Calculated properties

crystal	symmetry	system	method	remark	result
ordered RhAl0.5Ga0.5	Fm-3m, no. 225	superlattice with 1/1 periodicity	HSEsol	-	density of states within about 0.4 eV of the Fermi energy 0.247 states/eV per atom
rutile WO2	P42/mnm	-	DFT-PBEsol	-	density of states within about 0.4 eV of the Fermi energy 0.302 states/eV per atom; GH 155.8 GPa; VRH-averaged elastic modulus E 400.9 GPa; elastic stiffness constant C11 454.5 GPa; elastic stiffness constant C12 346.7 GPa; elastic stiffness constant C13 172.9 GPa
Ni3CoSe4	P-43m, no. 215	-	r2SCAN+rVV10	-	density of states within about 0.4 eV of the Fermi energy 0.691 states/eV per atom; spin polarization near EF 26.51 %; largest local magnetic moment (spin contribution) 1.642 μ_B; element-resolved orbital moment for the most magnetic element 0.063 μ_B
U2SbAsSe2	P2_1/m, no. 11	superlattice with 2/2 periodicity	DFT (r2SCAN)	-	density of states within about 0.4 eV of the Fermi energy 0.832 states/eV per atom; spin polarization near EF 79.24 %; largest local magnetic moment (spin contribution) 2.523 μ_B
RhCaO	P4_2/mmc, no. 131	-	DFT (r2SCAN)	-	density of states within about 0.4 eV of the Fermi energy 0.650 states/eV per atom
TaSeS	R3m, no. 160	superlattice with 1/1 periodicity	DFT (LDA)	-	density of states within about 0.4 eV of the Fermi energy 0.471 states/eV per atom
DyH3	P6_3/mmc, no. 194	-	WC	-	density of states within about 0.4 eV of the Fermi energy 1.160 states/eV per atom; spin polarization near EF -96.10 %; largest local magnetic moment (spin contribution) 4.876 μ_B
CoTi	Pm-3m, no. 221	-	AM05	-	density of states within about 0.4 eV of the Fermi energy 1.257 states/eV per atom; spin polarization near EF 4.22 %; largest local magnetic moment (spin contribution) 0.409 μ_B
Co6NiPt	P4/mmm	1 + 1 superlattice	hybrid DFT (HSE06)	-	density of states within about 0.4 eV of the Fermi energy 0.417 states/eV per atom; spin polarization near EF -51.09 %; largest local magnetic moment (spin contribution) 2.136 μ_B
PbSnTi6	Pm-3, no. 200	superlattice with 1/1 periodicity	DFT-PBEsol	-	density of states within about 0.4 eV of the Fermi energy 1.489 states/eV per atom; highest zone-center phonon frequency of the computed cell 311.4 cm^-1
Sn2Co4CuMn	P4/mmm, no. 123	superlattice with 1/1 periodicity	r2SCAN+SOC	-	density of states within about 0.4 eV of the Fermi energy 0.724 states/eV per atom; largest local magnetic moment (spin contribution) 3.334 μ_B; maximum absolute site-resolved orbital moment m_orb 0.056 μ_B
ordered ZnSe0.5S0.5	P4/nmm, no. 129	superlattice with 2/2 periodicity	DFT-PBEsol	-	density of states within about 0.4 eV of the Fermi energy 0.266 states/eV per atom
Al5W	P6_322, no. 182	-	DFT-PBEsol	-	density of states within about 0.4 eV of the Fermi energy 0.186 states/eV per atom
Zr4C3S	Cmmm, no. 65	-	revTPSS	-	density of states within about 0.4 eV of the Fermi energy 0.289 states/eV per atom
Y6HfTiO2	P4/mmm	1 + 1 superlattice	BEEF-vdW	-	density of states within about 0.4 eV of the Fermi energy 1.171 states/eV per atom
ZnMnZr2	P4/mmm, no. 123	-	DFT (r2SCAN)	-	density of states within about 0.4 eV of the Fermi energy 0.656 states/eV per atom
PdTeSe	P-3m1	2 + 2 superlattice	r2SCAN+D3(BJ)	-	density of states within about 0.4 eV of the Fermi energy 0.423 states/eV per atom
Y10BC	P21/m	2 + 2 superlattice	vdW-DF-C09	-	density of states within about 0.4 eV of the Fermi energy 1.403 states/eV per atom
In2Sc6CN	P4/mmm, no. 123	superlattice with 2/2 periodicity	mBEEF	-	density of states within about 0.4 eV of the Fermi energy 0.360 states/eV per atom
MoP2	Cmc2_1, no. 36	-	DFT (LDA)	-	density of states within about 0.4 eV of the Fermi energy 0.189 states/eV per atom
AgCuAuS2	P4/mmm, no. 123	superlattice with 1/1 periodicity	DFT-PBEsol	-	density of states within about 0.4 eV of the Fermi energy 0.213 states/eV per atom
Sc2MgO	R-3m, no. 166	-	DFT (r2SCAN)	-	density of states within about 0.4 eV of the Fermi energy 0.595 states/eV per atom
CdAg2AuSc4	R-3m, no. 166	-	hybrid DFT (HSE06)	-	density of states within about 0.4 eV of the Fermi energy 0.560 states/eV per atom
Cu2HgSbSe4	I-42m, no. 121	-	MS2	doubtful: the average over energy may be far from the value at the Fermi level itself, and can even change the other way	density of states within about 0.4 eV of the Fermi energy 0.315 states/eV per atom